Compound & System & Functional & Remark & Result \\
\hline
TiN (100), bare & reaction Ru(EtCp)(dmpd) → Ru(EtCp)* + dmpd* (Ru(EtCp)(dmpd) = (2,4-dimethylpentadienyl)(ethylcyclopentadienyl)ruthenium) at a full inhibitor layer of butanethiol (bound by BuSH → C4H9S* + ½ H2; 5.6 per nm²), less one molecule per cell,, lateral cell area 1.78 nm², under 10 Pa of gas & transition-state theory on r2SCAN+rVV10 & not checked against measurements; from a constrained structure, not a true saddle; its electronic state is in doubt; the inhibitors move aside, over an unknown barrier; the reference layer relaxed to a lower form; with estimated vibrations & log10(A / s⁻¹) for the reaction from the adsorbed state at 250 °C 13.6; decadic logarithm of the rate coefficient in s⁻¹ for reaction out of the adsorbed state at 250 °C -68.4 \\
amorphous SiO$_{2}$ with 4.1×10¹⁴ OH/cm² & reaction WF6 → WF5* + F* at a full inhibitor layer of (dimethylamino)trimethylsilane (bound by SiMe3(NMe2) + H* → SiC3H9* + C2H7N; 2.8 per nm²), less one molecule per cell,, lateral cell area 1.45 nm², under 10 Pa of gas & transition-state theory on r2SCAN+rVV10 & not checked against measurements; an unconfirmed saddle; one patch of a glass that a learned potential made; the slab has a lower form; with estimated vibrations & log10(A / s⁻¹) for the reaction from the adsorbed state at 400 °C 10.6; decadic logarithm of the rate coefficient in s⁻¹ for reaction out of the adsorbed state at 400 °C 6.9 \\
bare (111) face of copper & reaction Ru(EtCp)2 → Ru(EtCp)* + EtCp* (Ru(EtCp)2 = bis(ethylcyclopentadienyl)ruthenium) at a full inhibitor layer of aniline (bound by aniline → C6H6N* + ½ H2; 5.4 per nm²), lateral cell area 1.48 nm², under 10 Pa of gas & transition-state theory on r2SCAN+rVV10 & not checked against measurements; a surface atom is drawn up, over an unknown barrier; from a constrained structure, not a true saddle; with estimated vibrations & log10(A / s⁻¹) for the reaction from the adsorbed state at 250 °C 13.9; decadic logarithm of the rate coefficient in s⁻¹ for reaction out of the adsorbed state at 250 °C -21.7 \\
bare (110) face of tungsten & reaction Mo(CO)6 → Mo(CO)5* + CO* at a full inhibitor layer of methanethiol (bound by MeSH → CH3S* + ½ H2; 8.1 per nm²), lateral cell area 1.48 nm², under 10 Pa of gas & transition-state theory on r2SCAN+rVV10 & not checked against measurements; a higher saddle may lie on the way; from a constrained structure, not a true saddle; other bonds change too; the inhibitors move aside, over an unknown barrier; the top may be a constrained point on the way into the layer; with estimated vibrations & log10(A / s⁻¹) for the reaction from the adsorbed state at 250 °C 10.0; decadic logarithm of the rate coefficient in s⁻¹ for reaction out of the adsorbed state at 250 °C -19.2 \\
amorphous HfO$_{2}$ with 6.7×10¹⁴ OH/cm² & reaction O-H* + Ru(tmm)(CO)3 → O-Ru(CO)3(tmm·H)* (Ru(tmm)(CO)3 = tricarbonyl(trimethylenemethane)ruthenium) at a full inhibitor layer of aniline (bound by aniline + OH* → C6H6N* + H2O; 4.2 per nm²), less one molecule per cell,, lateral cell area 1.19 nm², under 10 Pa of gas & transition-state theory on r2SCAN+rVV10 & not checked against measurements; one patch of a glass that a learned potential made; with estimated vibrations & log10(A / s⁻¹) for the reaction from the adsorbed state at 250 °C 11.9; decadic logarithm of the rate coefficient in s⁻¹ for reaction out of the adsorbed state at 250 °C -16.7 \\
bare (110) face of molybdenum & reaction Mo(MeCp)(CO)2(NO) → Mo(MeCp)(CO)2* + NO* (Mo(MeCp)(CO)2(NO) = dicarbonyl(methylcyclopentadienyl)(nitrosyl)molybdenum), lateral cell area 1.12 nm², under 10 Pa of gas & transition-state theory on r2SCAN+rVV10 & this method missed its lab check on sticking probabilities; the adsorbed molecule has a nearly broken bond; with estimated vibrations & log10(A / s⁻¹) for the reaction from the adsorbed state at 250 °C 13.2; decadic logarithm of the rate coefficient in s⁻¹ for reaction out of the adsorbed state at 250 °C -4.0 \\
amorphous MoO3 with 4.1 OH per nm² (a model of molybdenum's native oxide) & reaction O-[C6H11]* + MoCl5 → O-MoCl4* + [C6H11]Cl at a full inhibitor layer of 3-hexyne (bound by hexyne + H* → C6H11*; 2.7 per nm²), 1.46 nm² cell, gas at 10 Pa & transition-state theory on r2SCAN+rVV10 & not checked against measurements; a structure isn't fully relaxed; from a constrained structure, not a true saddle; one patch of a glass that a learned potential made; with estimated vibrations & log10(A / s⁻¹) for the reaction from the adsorbed state at 400 °C 13.2; decadic logarithm of the rate coefficient in s⁻¹ for reaction out of the adsorbed state at 400 °C -7.4 \\
bare (0001) face of ruthenium & reaction [C4H7O]* + Hf(NEtMe)4 → NEtMe* + [C4H7O]Hf(NEtMe)3* (Hf(NEtMe)4 = tetrakis(ethylmethylamido)hafnium) at a full inhibitor layer of butanal (bound by butanal → C4H7O* + ½ H2; 3.8 per nm²), less one molecule per cell,, lateral cell area 1.57 nm², under 10 Pa of gas & transition-state theory on r2SCAN+rVV10 & not checked against measurements; with estimated vibrations & log10(A / s⁻¹) for the reaction from the adsorbed state at 250 °C 9.7; decadic logarithm of the rate coefficient in s⁻¹ for reaction out of the adsorbed state at 250 °C 1.1 \\
bare Co(0001) & reaction Ru(tmm)(CO)3 → Ru(tmm)(CO)2* + CO* (Ru(tmm)(CO)3 = tricarbonyl(trimethylenemethane)ruthenium) at a full inhibitor layer of acetic acid (bound by AcOH → C2H3O2* + ½ H2; 6.8 per nm²), 1.47 nm² cell, gas at 10 Pa & transition-state theory on r2SCAN+rVV10 & not checked against measurements; a structure isn't fully relaxed; a surface atom is drawn up, over an unknown barrier; from a constrained structure, not a true saddle; the inhibitors move aside, over an unknown barrier; with estimated vibrations & log10(A / s⁻¹) for the reaction from the adsorbed state at 250 °C 12.5; decadic logarithm of the rate coefficient in s⁻¹ for reaction out of the adsorbed state at 250 °C -17.5 \\
amorphous TiO$_{2}$ with 4.1×10¹⁴ OH/cm² & reaction [C5H7O2]* + HfCl4 → Cl* + [C5H7O2]HfCl3* at a full inhibitor layer of acetylacetone (enol) (bound by Hacac + OH* → C5H7O2* + H2O; 2.0 per nm²), lateral cell area 1.46 nm², under 10 Pa of gas & transition-state theory on r2SCAN+rVV10 & not checked against measurements; a higher saddle may lie on the way; one patch of a glass that a learned potential made; with estimated vibrations & log10(A / s⁻¹) for the reaction from the adsorbed state at 250 °C 13.1; decadic logarithm of the rate coefficient in s⁻¹ for reaction out of the adsorbed state at 250 °C 0.8 \\
model native oxide of Cu: Cu$_{2}$O(100), bridging OH coverage 5.6 per nm² & reaction O-H* + Ru(tmm)(CO)3 → O-Ru(CO)3(tmm·H)* (Ru(tmm)(CO)3 = tricarbonyl(trimethylenemethane)ruthenium) at a full inhibitor layer of acetylacetone (enol) (bound by Hacac + OH* → C5H7O2* + H2O; 2.8 per nm²), lateral cell area 1.43 nm², under 10 Pa of gas & transition-state theory on r2SCAN+rVV10 & not checked against measurements; a higher saddle may lie on the way; from a constrained structure, not a true saddle; the true top may be higher; with estimated vibrations & log10(A / s⁻¹) for the reaction from the adsorbed state at 250 °C 12.9; decadic logarithm of the rate coefficient in s⁻¹ for reaction out of the adsorbed state at 250 °C -12.9 \\
a-WO$_{3}$ with 4.1 OH/nm² (W native oxide model) & reaction O-H* + HfCp2Cl2 → O-Hf(C5H5)Cl2* + CpH (HfCp2Cl2 = dichlorobis(cyclopentadienyl)hafnium), lateral cell area 1.46 nm², under 10 Pa of gas & transition-state theory on r2SCAN+rVV10 & this method missed its lab check on sticking probabilities; a lower path may exist; one patch of a glass that a learned potential made; with estimated vibrations & log10(A / s⁻¹) for the reaction from the adsorbed state at 250 °C 11.7; decadic logarithm of the rate coefficient in s⁻¹ for reaction out of the adsorbed state at 250 °C 0.1 \\